Calculated properties

Crystal, Case, Functional, Co-O distance at the transition state (a bond that the reaction forms) [Å], "H-O distance at the transition state (a bond that the reaction forms, shorter of two) [Å]", "H-O distance at the transition state (a bond that the reaction forms, longer of two) [Å]", "O-H distance at the transition state (a bond that the reaction breaks, shorter of two) [Å]", "O-H distance at the transition state (a bond that the reaction breaks, longer of two) [Å]", "Co-O distance at the transition state (a bond that the reaction breaks, shorter of two) [Å]"
α-cristobalite SiO2(101) with 4.9 single silanols per nm², "reaction O-Co(acac)2* + H2O → O-Co(OH)(acac)* + Hacac (co-reactant's ligand exchange; following O-H* + Co(acac)3 → O-Co(acac)2* + Hacac; the grafted Co is bonded to one O and one OH of the surface), 1.63 nm² cell", r2SCAN+rVV10, 1.91, 0.98, 1.04, 1.47, 2.05, 1.89